DFT results

rev-vdW-DF2 gives the reaction Al(CH3)F* → Al(CH3)* + F* on Rh(111) (remark: this method missed its lab check) an activation barrier from the adsorbed reactant of 1.46 eV.

transition-state theory on r²SCAN+rVV10 predicts that the reaction [C4H9S]* + Hf(OtBu)4 → OtBu* + [C4H9S]Hf(OtBu)3 (Hf(OtBu)4 = tetrakis(tert-butoxo)hafnium) at a full inhibitor layer of butanethiol (bound by BuSH → C4H9S* + ½ H2; 5.7 per nm²) on bare Ru(0001) (1.57 nm² cell, gas at 10 Pa) (remark: not checked against measurements; a surface atom is drawn up, over an unknown barrier; an inhibitor lifts off the surface, over an unknown barrier; from a constrained structure, not a true saddle; with estimated vibrations) has a log10 of the prefactor of the reaction from the adsorbed state in s⁻¹ (250 °C) of 11.8 and a log10 of the rate constant of the reaction from the adsorbed state in s⁻¹ (250 °C) of -66.4.